Computed values

cleavage of fluorine from surface-bound SiClF, with SiCl and F both staying adsorbed, on TaSi2(10-12) terminated by silicon | rev-vdW-DF2 (remark: the surface itself rearranges) | TS F···Si distance (bond cleavage) 2.20 angstrom | TS imaginary mode frequency with a frozen slab (absolute value) 148 1/cm | net adsorbate charge at the transition state from Bader analysis -0.75 e | ZPE(TS) − ZPE(reactant state) -0.03 eV
a-Al2O3 with an OH site density of 7.2 sites/nm², MoCl5 adsorbed on a full inhibitor layer of CF3C2H4SH (bound by CF3C2H4SH + OH* → C3H4SF3* + H2O; 2.7 per nm²), A = 1.11 nm² per cell | transition-state theory on rev-vdW-DF2//r2SCAN+rVV10 (remark: not checked against measurements; one patch of a glass that a learned potential made; the slab has a lower form; with estimated vibrations) | E_a(molecular desorption, 400 °C) in the Arrhenius rate law 1.58 eV | log10 of the rate constant for non-dissociative desorption in s⁻¹ at 250 °C 4.2 | log10 of the rate constant for non-dissociative desorption in s⁻¹ at 400 °C 7.6 | log10 of the rate constant for non-dissociative desorption in s⁻¹ at 550 °C 9.8
amorphous InGaZnO4 with a low mass density of 5.53 g cm⁻³, O vacancy (charge +1; the missing O was bonded to 1 Ga and 2 Zn; nearest metals Ga at 1.8 Å, Zn at 1.9 Å, Zn at 2.2 Å, Zn at 3.2 Å and Zn at 3.5 Å) | HSE06 on r2SCAN geometries (remark: not checked against measurements; a learned potential made the glass; this form is never the stable one in HSE06) | root-mean-square width of the entire electron spin resonance spectrum arising from indium, gallium and hydrogen hyperfine interactions 102.3 mT | standard deviation σ of the entire In, Ga and H hyperfine pattern in ESR after removing the nucleus with the largest contribution 69.6 mT | fractional spin participation ratio in a supercell of approximately 170 atoms 0.041
gas-phase ion-pair formation e⁻ + BH(OMe)2 → BH(OMe)⁺ + OCH3⁻ + e⁻ | CCSD(T)//ωB97X-D3(BJ) (remark: not checked against measurements) | reaction threshold energy from thermochemistry at 0 K 10.64 eV
clean Ru(0001), ordered monolayer of the carboxylic acid C7H6O2 (R-COOH → RCOO* + ½ H2, R = phenyl) | r2SCAN+rVV10 on rev-vdW-DF2 geometries (remark: this kind of calculation missed its lab check) | energetically most favorable coverage on a per-molecule basis (out of 3.17, 3.97 and 4.54) 3.97 molecules/nm²
free pair of neutral thallium and lead atoms, lowest unrestricted SCF solution located | scalar-relativistic Hartree-Fock (remark: unlike r2SCAN's) | number of excess majority-spin electrons at a distance of 2 Å 3
baddeleyite (zirconium oxide), Au interstitial defect (Au_i) | r²SCAN (remark: this charge state isn't settled) | Bader charge of the Au atom in charge state -2 -0.59 e | Bader charge of the Au atom in charge state -3 -0.89 e
H-capped silicon (100)-(2×1) surface, one H on each atom of the dimers, reaction Si-H* + HfCpCl3 → Si-Cl* + HfH(C5H5)Cl2 (HfCpCl3 = trichloro(cyclopentadienyl)hafnium), A = 1.18 nm² per cell | optB88-vdW//r2SCAN+rVV10 (remark: not checked against measurements) | E(adsorbed products) − E(separated reactants) 0.31 eV | net reaction energy with reactants and products at infinite separation 0.99 eV | gaseous product desorption energy 0.68 eV
clean (100) surface of TiN, reaction InCp → In* + C5H5* (InCp = (cyclopentadienyl)indium), 1.16 nm² supercell, gas pressure 10 Pa | transition-state theory on rev-vdW-DF2//r2SCAN+rVV10 (remark: this method missed its lab check on sticking probabilities; a lower path may exist; its electronic state is in doubt; the product can fall back, so it assumes a further step that takes 1 s) | lg(r_net / s⁻¹) per site, competing pathways excluded, T = 150 °C -1.1 | lg(r_net / s⁻¹) per site, competing pathways excluded, T = 250 °C -3.2 | lg(r_net / s⁻¹) per site, competing pathways excluded, T = 350 °C -4.6 | lg(r_net / s⁻¹) per site, competing pathways excluded, T = 450 °C -5.6
β-Si3N4(0001) surface with 6.0 NH2 and 6.0 NH groups per nm², Ta atom (in Cl3H2NTa; bonded to N and 3 Cl, and to N of the surface) of the adsorbed product of the step N-TaCl4* + NH3 → N-TaCl3(NH2)* + HCl (earlier: TaCl5 binds at N-H and loses Cl as HCl), θ = 0.67 nm⁻² | HSE06 ΔSCF on r2SCAN+rVV10 geometries (remark: not checked against measurements; the product may have lower forms; less sure for a transition metal in a compound) | shift in Ta 4f7/2 core ionisation energy relative to tantalum attached to 5 Cl in TaCl5 gas -4.75 eV
Ge (germanium), Si-N pair (Si_Ge–N_Ge), at the measured lattice, charge -1, atom: Si with 1 N at 1.77 Å and 3 Ge at 2.40 to 2.50 Å, part of the defect | HSE06 ΔSCF on r2SCAN geometries (remark: such values missed their lab check; one k-point can split like atoms by about 0.3 eV; the frozen core may make Si's shifts 10 to 20% too large) | Si 2p binding energy minus that of silicon substituting for germanium in charge state 0 0.49 eV
substitutional N on the O site in amorphous In-Zn-O (In:Zn = 1:5), at an O site with original Zn–O bond lengths of 1.96, 1.99, 2.01 and 2.09 Å | HSE06 (relaxed in HSE06) (remark: a learned potential made the glass; not checked against measurements, and a related check on crystals missed; one site in one model) | reaction energy for filling the oxygen vacancy with ½N2 (charge state 0 → -1, Fermi level at the CBM, negative if favorable) 0.51 eV | reaction energy for filling the oxygen vacancy with ½N2 (charge state +2 → -1, Fermi level at the CBM, negative if favorable) 1.09 eV